{"formula": "SrSi2-type barium disilicide", "case": "cesium-on-barium substitution (CsBa), 1 of 16 replaced", "xc": "GGA-PBEsol", "remark": "doubtful", "ΔE_sub [eV]": 2.02}
{"formula": "tetragonal BiCoLa₃", "sg": "I4/mcm", "case": "arsenic-on-bismuth substitution (AsBi), 1 of 6 replaced", "xc": "r²SCAN", "ΔE_sub [eV]": 0.02}
{"formula": "Pd2Cu3Ga8", "sg": "Cmmm", "case": "Zn substituting for Ga (next to 4 Cu, 4 Ga and 2 Pd), 1 in 16", "xc": "PET-OMat-S (machine-learned potential)", "ΔE_sub [eV]": 0.03}
{"formula": "Li2CuO2", "sg": "C2/m", "case": "N substituting for O, 1 in 12", "xc": "GGA-PBEsol", "ΔE_sub [eV]": 3.65}
{"formula": "tetragonal dizirconium silicide", "sg": "I4/mcm", "case": "cobalt-on-silicon substitution (CoSi), 1 of 8 replaced", "xc": "PET-OMat-S (machine-learned potential)", "ΔE_sub [eV]": 2.07}
{"formula": "tetragonal AuNa₃O₂", "sg": "P4₂/mnm", "case": "magnesium-on-gold substitution (MgAu), 1 of 8 replaced", "xc": "HSE", "ΔE_sub [eV]": -0.71}
{"formula": "rhombohedral Zr₆CI₁₂", "sg": "R3̄", "case": "bromine-on-iodine substitution (BrI) (3-fold site), 1 of 24 replaced", "xc": "r2SCAN+SOC", "remark": "doubtful: it includes the strain energy of another functional's geometry", "ΔE_sub [eV]": -0.58}
{"formula": "stannite Cu2ZnGeSe4", "sg": "I-42m", "case": "Sn substituting for Se, 1 in 16", "xc": "DFT-LDA", "remark": "doubtful: it includes the strain energy of another functional's geometry", "ΔE_sub [eV]": 1.87}
{"formula": "monoclinic SbAs₃Te₆", "sg": "P2₁/m", "case": "sulfur-on-antimony substitution (SSb), 1 of 4 replaced", "xc": "DFT-LDA", "remark": "doubtful: it includes the strain energy of another functional's geometry", "ΔE_sub [eV]": 1.07}
{"formula": "orthorhombic Cu₂SrO₂", "sg": "Fddd", "case": "selenium-on-copper substitution (SeCu), 1 of 12 replaced", "xc": "WC", "ΔE_sub [eV]": 0.71}
{"formula": "Mg2Zn5Te7", "sg": "Imm2", "case": "Cu substituting for Zn (site 2 of 3), 1 in 10", "xc": "r2SCAN+SOC", "remark": "doubtful: it includes the strain energy of another functional's geometry", "ΔE_sub [eV]": 1.34}
{"formula": "tetragonal Al₂Ga₂La", "sg": "I4/mmm", "case": "barium-on-lanthanum substitution (BaLa), 1 of 9 replaced", "xc": "r²SCAN", "ΔE_sub [eV]": 0.82}